Simulation summary

Within r²SCAN+rVV10//rev-vdW-DF2, the reaction Si(CH3)(N(C(CH3)(NCH3))(CH3))* → SiN(C(CH3)(NCH3))(CH3)* + CH3* on Ir(111) (remark: the same calculation in rev-vdW-DF2 missed its lab check) is found to have an intrinsic activation energy of the surface step, from the adsorbed reactant of 1.63 eV.
Within r²SCAN+rVV10//rev-vdW-DF2, the decomposition of surface-bound CH2N to surface-bound CH2 and nitrogen adatom on Mo(321) (remark: the same calculation in rev-vdW-DF2 missed its lab check) is found to have an intrinsic activation energy of the surface step, from the adsorbed reactant of 0.71 eV.
Within optB88-vdW//rev-vdW-DF2, the elementary step SiH2OC(CH3)(CHC(CH3)(O))* → acac* + SiH2* over the Ni/Si-terminated NiSi(111) slab (acac: acetylacetonate) (remark: the same calculation in rev-vdW-DF2 missed its lab check; a lower path, on which other bonds change too, may exist) is found to have an intrinsic activation energy of the surface step, from the adsorbed reactant of 0.90 eV.
Within r²SCAN+rVV10//rev-vdW-DF2, the decomposition of surface-bound COOH to surface-bound CO2 and hydrogen adatom on Rh(211) (remark: the same calculation in rev-vdW-DF2 missed its lab check; the slab's lower magnetic state isn't used) is found to have an intrinsic activation energy of the surface step, from the adsorbed reactant of 0.88 eV.
the reaction Co(iPr-amd)2* → Co(CH3CH(CH3)NC(CH2)NCH(CH3)CH3)(iPr-amd)* + H* on Si-terminated CoSi2(111) precovered with 5.4 Cl per nm² (1.49 nm² cell, iPr-amd: N,N'-diisopropylacetamidinate) was studied in optB88-vdW//rev-vdW-DF2 (remark: the same calculation in rev-vdW-DF2 missed its lab check on clean surfaces' barriers; includes a transfer of charge that depends on the cell, and is probably overstated), where its intrinsic activation energy of the surface step, from the adsorbed reactant equals 1.55 eV.
Within rev-vdW-DF2, the reaction Ru(acac)* → Ru(CH3C(O)CHC(CH2)O)* + H* on Ru(10-15) (acac: acetylacetonate) (remark: this method missed its lab check) is found to have an intrinsic activation energy of the surface step, from the adsorbed reactant of 0.33 eV.
the reaction CHCHCHC* → CHCHC* + CH* on Si-terminated Mo3Si(110) was studied in RPBE//rev-vdW-DF2, where its intrinsic activation energy of the surface step, from the adsorbed reactant equals 1.40 eV.
Within RPBE//rev-vdW-DF2, cleavage of hydrogen from surface-bound CH2CN, with CHCN and H both staying adsorbed, on NiSi2(111) terminated by silicon is found to have an intrinsic activation energy of the surface step, from the adsorbed reactant of 1.35 eV.